{"formula": "tetragonal LaOCl", "sg": "P4/nmm", "xc": "DFT-PBEsol", "elastic tensor component C33 [GPa]": 107.2, "elastic tensor component C44 [GPa]": 32.73, "Poisson's ratio (Voigt–Reuss–Hill average)": 0.293, "longitudinal sound velocity vl (polycrystalline) [km s⁻¹]": 4.925, "transverse sound velocity vt of the polycrystalline aggregate [km s⁻¹]": 2.663, "ΘD (elastic) [K]": 330.3}
{"formula": "Sr2TiNbO6", "sg": "#123", "xc": "DFT (LDA)", "elastic tensor component C33 [GPa]": 404.7, "elastic tensor component C44 [GPa]": 95.34, "Poisson's ratio (Voigt–Reuss–Hill average)": 0.263, "longitudinal sound velocity vl (polycrystalline) [km s⁻¹]": 7.950, "transverse sound velocity vt of the polycrystalline aggregate [km s⁻¹]": 4.511, "ΘD (elastic) [K]": 649.8}
{"formula": "Cu2ZnTiS4", "sg": "I-42m", "xc": "DFT-PBEsol", "elastic tensor component C33 [GPa]": 105.0, "elastic tensor component C44 [GPa]": 23.28}
{"formula": "wurtzite GaAs", "sg": "P63mc", "case": "on the lattice of AlAs", "expt.": "unstrained GaAs (F-43m): Poisson's ratio 0.24, transverse speed of sound 3.35 km/s (single crystal, 300 K, piezoelectrically active shear mode); unstrained GaAs (cubic, F-43m): longitudinal speed of sound 5.2 km/s; unstrained GaAs (zincblende, F-43m): Debye temperature 346 K (from elastic constants)", "xc": "DFT-PBEsol", "elastic tensor component C33 [GPa]": 150.0, "elastic tensor component C44 [GPa]": 34.56, "Poisson's ratio (Voigt–Reuss–Hill average)": 0.237, "longitudinal sound velocity vl (polycrystalline) [km s⁻¹]": 4.841, "transverse sound velocity vt of the polycrystalline aggregate [km s⁻¹]": 2.843, "ΘD (elastic) [K]": 330.4}